DFT results

crystal  system  functional  remark  result
an isolated pair of neutral Mg and Ti atoms  lowest electronic state found, the interaction energy over the bare nuclei's repulsion  scalar-relativistic r²SCAN  not checked against measurements  Coulomb screening function at an internuclear distance of 0.45 Å 0.0965; Coulomb screening function at an internuclear distance of 0.5 Å 0.0784; Coulomb screening function at an internuclear distance of 0.6 Å 0.0542; Coulomb screening function at an internuclear distance of 0.7 Å 0.0400
pair of neutral Sc and Zr atoms in vacuum  lowest electronic state found, the interaction energy over the bare nuclei's repulsion  scalar-relativistic r²SCAN  not checked against measurements  Coulomb screening function at an internuclear distance of 0.6 Å 0.0421; Coulomb screening function at an internuclear distance of 0.7 Å 0.0298; Coulomb screening function at an internuclear distance of 0.8 Å 0.0208
an isolated pair of neutral Be and Pt atoms  lowest electronic state found, the interaction energy over the bare nuclei's repulsion  scalar-relativistic r²SCAN  not checked against measurements  Coulomb screening function at an internuclear distance of 0.15 Å 0.302; Coulomb screening function at an internuclear distance of 0.2 Å 0.222; Coulomb screening function at an internuclear distance of 0.25 Å 0.170; Coulomb screening function at an internuclear distance of 0.3 Å 0.134; Coulomb screening function at an internuclear distance of 0.35 Å 0.107; Coulomb screening function at an internuclear distance of 0.4 Å 0.0852
pair of neutral Ti and Ga atoms in vacuum  lowest electronic state found, the interaction energy over the bare nuclei's repulsion  scalar-relativistic r²SCAN  not checked against measurements; r2SCAN's free Ti atom has a configuration that isn't the lowest in CCSD(T)  Coulomb screening function at an internuclear distance of 1.5 Å 0.00167; Coulomb screening function at an internuclear distance of 1.6 Å 0.00114; Coulomb screening function at an internuclear distance of 1.8 Å 0.000419; Coulomb screening function at an internuclear distance of 2 Å -4.16e-05; Coulomb screening function at an internuclear distance of 2.2 Å -0.000292
pair of neutral C and V atoms in vacuum  lowest electronic state found, the interaction energy over the bare nuclei's repulsion  scalar-relativistic r²SCAN  not checked against measurements  Coulomb screening function at an internuclear distance of 0.1 Å 0.506; Coulomb screening function at an internuclear distance of 0.125 Å 0.443; Coulomb screening function at an internuclear distance of 0.15 Å 0.391; Coulomb screening function at an internuclear distance of 0.2 Å 0.305; Coulomb screening function at an internuclear distance of 0.25 Å 0.237; Coulomb screening function at an internuclear distance of 0.3 Å 0.187
pair of neutral Ga and Sr atoms in vacuum  lowest electronic state found, the interaction energy over the bare nuclei's repulsion  scalar-relativistic r²SCAN  not checked against measurements  Coulomb screening function at an internuclear distance of 1.2 Å 0.00439; Coulomb screening function at an internuclear distance of 1.3 Å 0.00323; Coulomb screening function at an internuclear distance of 1.4 Å 0.00239; Coulomb screening function at an internuclear distance of 1.5 Å 0.00178; Coulomb screening function at an internuclear distance of 1.6 Å 0.00133; Coulomb screening function at an internuclear distance of 1.8 Å 0.000748
pair of neutral Ca and W atoms in vacuum  lowest electronic state found, the interaction energy over the bare nuclei's repulsion  scalar-relativistic r²SCAN  not checked against measurements; lacks spin-orbit coupling, which matters here  Coulomb screening function at an internuclear distance of 1 Å 0.00656; Coulomb screening function at an internuclear distance of 1.1 Å 0.00460; Coulomb screening function at an internuclear distance of 1.2 Å 0.00325; Coulomb screening function at an internuclear distance of 1.3 Å 0.00228; Coulomb screening function at an internuclear distance of 1.4 Å 0.00156; Coulomb screening function at an internuclear distance of 1.5 Å 0.00104
pair of neutral K and Se atoms in vacuum  lowest electronic state found, the interaction energy over the bare nuclei's repulsion  scalar-relativistic r²SCAN  not checked against measurements  Coulomb screening function at an internuclear distance of 0.5 Å 0.0654; Coulomb screening function at an internuclear distance of 0.6 Å 0.0436; Coulomb screening function at an internuclear distance of 0.7 Å 0.0311; Coulomb screening function at an internuclear distance of 0.8 Å 0.0231; Coulomb screening function at an internuclear distance of 0.9 Å 0.0173; Coulomb screening function at an internuclear distance of 1 Å 0.0128